compound	symmetry	functional	relative energy E_rel (reference: R3c structure) [meV atom⁻¹]
tetragonal lithium metatantalate (LiTaO3)	P4/mbm	SevenNet-l3i5+D3(BJ) (machine-learned potential)	101.4